Simulation summary

| compound | space group | method | result |
|---|---|---|---|
| CaPrMn2O6 | P21/m | r²SCAN | volume 11 Å³/atom |
| Ra2CdAs2 | #72 | r2SCAN+rVV10 | density 6.87 g/cm³; energy above competing phases 14 meV/atom; cohesive energy 3.18 eV/atom |